Simulation summary

| crystal | case | theory | ionisation energy [eV] |
|---|---|---|---|
| zinc-blende Si0.5Ge0.5(110) surface | d_slab = 15.7 Å, hydrogen termination | HSE06@PBE | 4.7 |
| Ge-IV(110) surface | d_slab = 7.4 Å, hydrogen termination | revPBE | 4.4 |